First-principles data

the gas-phase reaction BH2(NH2) → BH2 + NH2 was studied in CCSD(T)//PBE0-D3(BJ) (remark: not checked against measurements), where its DH_298 (bond dissociation enthalpy) equals 585.8 kJ/mol.
interstitial Al in H-free amorphous SiOC at 9% C (defect charge +1, E_F at mid-gap, mean over cells (lowest-energy site in each)) was studied in PBEsol on r2SCAN geometries (remark: not checked against measurements; the glass is a bond-switching model; the glass settled further in some cells), where its heat of solution relative to bulk Al equals 0.59 eV and its solution energy relative to a free aluminum atom equals -3.22 eV.
Within collision theory for hard spheres 5 Å across, the bimolecular gas-phase insertion step SiH2 + NbCl5 → Nb(SiH2Cl)Cl4 (remark: not checked against measurements; no saddle was found, and the real rate may be far lower; one step's saddle wasn't found in DFT; may be far slower at low pressure) is found to have a log10 of an upper limit on the rate constant (cm³ molecule⁻¹ s⁻¹) at 100 °C in the high-pressure limit of -9.4, a log10 of an upper limit on the rate constant (cm³ molecule⁻¹ s⁻¹) at 200 °C in the high-pressure limit of -9.3, a log10 of an upper limit on the rate constant (cm³ molecule⁻¹ s⁻¹) at 300 °C in the high-pressure limit of -9.3 and a log10 of an upper limit on the rate constant (cm³ molecule⁻¹ s⁻¹) at 400 °C in the high-pressure limit of -9.2.
Within optB88-vdW//rev-vdW-DF2, Ta(HBr)(NH)Br* on the N-terminated ε-TaN(10-11) surface (remark: the same calculation in rev-vdW-DF2 missed its lab check) is found to have a formation energy ΔE_f with respect to solid tantalum and gaseous HBr, NH3 and H2 of -4.04 eV.
Sn replacing Al in YAl3N4 (No. 8) (ordered alloy, Wyckoff position 2a, coordinated by 4 N at an average distance of 1.96 Å) was studied in DD-RSH-CAM (remark: a charge may not be stable; a further charge may be stable; this method missed its lab check), where its minimum stable charge q_min equals -3 e.
An interstitial Ge atom in Ti2N (No. 136) was studied in r2SCAN meta-GGA (remark: not checked against measurements; a lower, disordered structure isn't counted; it pushes an atom of N off its site), where its heat of solution of Ge from bulk germanium equals 3.57 eV.
Within PBE0-D3(BJ) on r2SCAN+rVV10 geometries, the reaction Si-OH + H2O → Si-OH + H2O of one molecule with one Si-OH bond in a-SiO2 (1 OH per 6 Si, Si36O75H6 supercell) (for one reaction site picked to give a low-energy transition state, where O joining 1 H and 1 Si at 120° is displaced from Si bonded to 4 O, breaking a 1.61 Å bond) (remark: the glass is a bond-switching model) is found to have a calculated E_g (Γ point, unreacted cell without the molecule) of 8.18 eV, a calculated band gap E_g of the simulation cell (Γ point, pre-reactive complex) of 7.98 eV, a calculated supercell bandgap at the Γ point in the transition state of 7.96 eV and a calculated supercell band gap at Γ in the product state of 8.19 eV.
Sr-site-substituted SrTiO3 in the perovskite structure (1 Ba per 4 f.u.) ((110) film clamped to the lattice of SrRuO3, space group Pm, pseudocubic axes a ≤ b) was studied in r2SCAN+rVV10 (remark: not checked against measurements; functionals give different space groups; for one orientation of the dopants; omits the quantum motion that keeps real SrTiO3 non-polar; includes local shifts around the defects), where its mean Ti polar displacement along the a axis equals 0.063 Å, its b component of the average Ti polar displacement equals 0.063 Å and its average c-axis polar displacement of titanium atoms equals 0.026 Å.
PtCl2_ad → PtCl_ad + Cl_ad on PtSi (011) (Si-terminated, axes b < a < c) was studied in harmonic transition-state theory on optB88-vdW//rev-vdW-DF2 (remark: the same calculation in rev-vdW-DF2 missed its lab check on barriers; the surface itself rearranges), where its log10 of the forward rate constant in s⁻¹ at 200 °C equals 8.2, its log10 of the forward rate constant in s⁻¹ at 300 °C equals 8.9, its log10 of the forward rate constant in s⁻¹ at 400 °C equals 9.4 and its base-10 logarithm of the per-site reverse rate constant in s⁻¹ at 300 °C and unit coverages equals 3.5.
A Hf atom (in C9H24HfN3; bonded to 3 N, and to 3 O of the surface) of the adsorbed product of the step Hf(NEtMe)4 → Hf(NEtMe)3* + NEtMe* on pristine (-111) facet of m-ZrO2 (coverage = 0.75/nm2) was studied in HSE06 ΔSCF on r2SCAN+rVV10 geometries (remark: its lab check passed, but had no case like this; its calibration, in a metal, may not carry over; the product may have lower forms; less sure for a transition metal in a compound), where its E_B(Hf 4f7/2) (adsorbate-free surface E_vac = 0, calibrated to one experimental line) equals 21.17 eV.
the aqueous cleavage of the Si-N bond of Si(OH)2-NH in the ring Si(OH)2NH(SiH2NH)3 (a cluster model of silicon nitride) by water (helped by H3PO4) (3 further explicit waters, etchant at 1 mol/L, an alternative to the lowest path found, associative path) was studied in ωB97M-V/SMD//B3LYP-D4 (remark: this method missed its lab check; ωB97M-V's Si-N barriers are far below those from measured etch rates), where its Gibbs free energy of activation ΔG‡ at 25 °C for the greatest climb from the reactants or any previously reached minimum equals 57.6 kJ/mol.
Within HSE06 (partly with r2SCAN force constants) + T-matrix, a substitutional Sn dopant in Ge (neutral charge state) (remark: not checked against measurements) is found to have a resonance frequency for phonon scattering of 1.9 THz.